Compound & Space group & System & Theory & Remark & Result \\
\hline
Si vacancy near the Al$_{2}$O$_{3}$/4H-SiC(0001) interface & - & 3.3 Å from interface 1 toward the 4H-SiC bulk, Si face (0001) of 4H-SiC in contact with Al$_{2}$O$_{3}$, C-coordinated site, CN = 4 & TASK & one site in one model; the defect moves or rebonds away from this site; the same calculation in HSE06 missed its lab check & E(+2/+1) − E$_{V}$ in terms of the 4H-SiC valence band edge 1.09 eV; E(+1/-1) − E$_{V}$ in terms of the 4H-SiC valence band edge 1.51 eV \\
elementary step RhCl(PF3)2* → RhCl(PF3)* + PF3* on Rh(211) at an Cl precoverage of 5.6 nm⁻² & - & 1.78 nm² cell & harmonic transition-state theory on optB88-vdW//rev-vdW-DF2 & the same calculation in rev-vdW-DF2 missed its lab check on clean surfaces' barriers; a bond is so stretched that an adsorbate may be little more than its pieces; an adsorbed state may be short-lived; it may split as it lands; may be too fast, as any rise to the separated fragments isn't counted & log10(k$_{f}$/s⁻¹) at 200 °C 11.6; log10(k$_{f}$/s⁻¹) at 300 °C 11.7; log10(k$_{f}$/s⁻¹) at 400 °C 11.8 \\
a-InGaZnO$_{4}$ at a low density of 4.75 g/cm³ & - & O atom (bonded to 1 In, 1 Ga and 1 Zn; 3.04 Å from the defect) at an O vacancy holding one H (charge -1; as H on metal; the missing O was bonded to 2 In, 1 Ga and 1 Zn; nearest metals In at 1.7 Å, Ga at 2.0 Å, In at 2.4 Å, Zn at 2.7 Å and Zn at 3.4 Å) & LAK on r²SCAN geometries & such values missed their lab check; a learned potential made the glass; it may ionize in a larger cell; metals trap two of the electrons, and in HSE06 such forms are almost never as stable as charge +1 & ¹⁷O quadrupole coupling C_Q (eQV_zz/h) 5.41 MHz \\
an As vacancy near the interface of pseudomorphic Al0.25Ga0.75As on GaAs(001) & - & 0.7 Å into the GaAs from interface 1, at a site bonded to 4 Ga & HSE06 & one site in one model; this method missed its lab check & isotropic 69Ga hyperfine splitting constant of the atom bearing the most spin density, in the 0 charge state 1862.4 MHz \\
2H-AlN & - & defect pair of O incorporated on the N sublattice and Zn incorporated on the Al sublattice (ON–ZnAl), charge +1, spin 1/2, about Cs symmetry, nucleus: N with 4 Al at 1.89 Å, 2.95 Å from the atom with the most spin, mean of 2 alike & HSE06 & - & p-projected spin magnetization within the atom's PAW sphere 0.033 electrons \\
Si(110) surface with all other sites capped by H & - & band of the Si-H stretch of SiH bonded to Ge and two Si (one mode per cell) beside the reacting site before the step PH3(g) → PH2* + H* (at two bonded surface atoms (bare Ge and bare Ge)), supercell cross-section 1.3 nm² & GGA-PBEsol & not checked against measurements & integrated IR absorption intensity per cell, polarised along the surface normal 6.7 km/mol \\
the gas-phase abstraction Rh(cod)Cp + Br → Rh(cyclo[CH2CH2CHCHCH2CHCHCH])Cp + HBr & - & cod: 1,5-cyclooctadiene & PBE0-D3(BJ) on a saddle from the learned potential OrbMol-v2 & not checked against measurements; DFT didn't confirm this saddle & doublet transition-state energy without ZPE, relative to the free reactants -41.9 kJ mol⁻¹ \\
the aqueous equilibrium [Ge(C6H4O2)(OH)3]⁻ + C6H6O2 ⇌ [Ge(C6H4O2)2(OH)(H2O)]⁻ + H2O & - & ligand, in any protonation state: catecholate & ωB97M-V/SMD//B3LYP-D4 with no outer waters & not checked against measurements, and ωB97M-V/SMD's mean absolute error on binding constants is 9.3 log units & base-10 logarithm of the equilibrium constant at 25 °C 1.4; ΔG°_rxn(25 °C) -8.2 kJ mol⁻¹ \\
amorphous In-Ga oxide (In:Ga = 2:1) & - & O atom (neighbours Ga at 1.79 Å (which has 4 O), In at 2.04 Å (5 O), In at 2.27 Å (4 O); 3.27 Å from the defect) at an O vacancy (charge 0; the missing O was bonded to 2 In and 1 Ga; nearest metals In at 1.7 Å, In at 1.9 Å, Ga at 2.0 Å, In at 3.6 Å and In at 3.8 Å) & HSE06 on r²SCAN geometries & such values missed their lab check; a learned potential made the glass & ¹⁷O quadrupole coupling C_Q (eQV_zz/h) 4.37 MHz; quadrupole asymmetry parameter η 0.80 \\
amorphous indium gallium zinc oxide (In:Ga:Zn = 4:1:1 in atomic ratio) with interstitial hydrogen & - & averaged over sites & HISS + transition-state theory with r²SCAN prefactors & a learned potential made the glass; not checked against measurements & common logarithm of the proton jump frequency in s⁻¹ from one O to another over the lowest barrier, charge state +1, at 100 °C 4.9; common logarithm of the proton jump frequency in s⁻¹ from one O to another over the lowest barrier, charge state +1, at 250 °C 7.2; common logarithm of the proton jump frequency in s⁻¹ from one O to another over the lowest barrier, charge state +1, at 400 °C 8.5 \\
α-cristobalite SiO2(101) with 4.9 single silanols per nm² & - & surface O atom (bonded to Si, and to Ta of the adsorbate; level with the adsorbate-free surface's top heavy atom) beside the adsorbed product of the step O-Ta(NMe2)4* + H → O-Ta(NMe2)3* + HNMe2 (earlier: Ta(NMe2)5 binds at O-H and loses NMe2 as HNMe2), coverage 0.61 per nm² & PBEsol ΔSCF on r²SCAN+rVV10 geometries & its lab check passed, but had no case like this; the product may have lower forms & O 1s BE (vs. E$_{vac}$ of the adsorbate-free surface, one-point calibration to experiment) 536.74 eV; O 1s chemical shift referenced to the substrate's own O 1s line -1.20 eV \\
hydroxylated monoclinic ZrO$_{2}$(001) (7.5 nm⁻² bridging OH) & - & etch step *Zr + *OH + HF(g) + H2O(g) → *Zr-F + H2O(g) + H2O(g) (HF turning OH into H2O, with H2O as the proton's relay), supercell cross-section 1.07 nm² & RPBE//r²SCAN+rVV10 & not checked against measurements; the barrier may be largely the molecule's release from another site & intrinsic activation barrier (referenced to the adsorbed reactants) 0.41 eV; ΔE$_{TS}$ vs. isolated reactants -0.10 eV; reverse barrier from the adsorbed products 0.25 eV \\
chemisorbed atomic H on an Ru(10$\bar{1}$5) surface carrying 1.2 × 10¹⁴ cyclohexa-1,3-diene molecules per cm² & - & 1.69 nm² cell, chd: 1,3-cyclohexadiene & rev-vdW-DF2 & - & smallest bond length between H of the adsorbate and Ru of the surface 1.89 Å \\
amorphous ternary oxide containing gallium and zinc in a mole ratio of 1 to 2 & - & Zn atom (bonded to 4 O at 1.90 to 2.23 Å), quenched structure 6, no defects & r²SCAN & such values missed their lab check; a learned potential made the glass & ⁶⁷Zn quadrupolar coupling constant C_Q 37.7 MHz; quadrupole asymmetry parameter η 0.39 \\
zero-bias MIM junction of FE ZrO$_{2}$(001) (Pca2_1) with Mo(110) on both sides & - & 8 cation planes thick, bcc Mo strained to fit the film, abrupt single-domain model, polarization counted from cubic fluorite, polarized from bottom to top, with one O moved from the film's outermost layer into the electrode at the top interface, one per 80 Å², neutral cell, planes counted from the interface that the polarization points away from & r²SCAN+rVV10 & not checked against measurements & avg. cation Bader charge, cation plane no. 1 2.45 e; avg. cation Bader charge, cation plane no. 2 2.68 e; avg. cation Bader charge, cation plane no. 3 2.68 e; avg. cation Bader charge, cation plane no. 4 2.68 e; avg. cation Bader charge, cation plane no. 5 2.68 e; avg. cation Bader charge, cation plane no. 6 2.68 e \\
cubic NaCl & Fm$\bar{3}$m, #225 & (210) surface plane, 16.3 Å thick slab, stepped cleavage, 5.60 × 12.52 Å surface cell, Cl atom 1.24 Å below the topmost atom & r²SCAN & - & QTAIM atomic charge -0.88 e; minimum Cl-Na distance 2.684 Å \\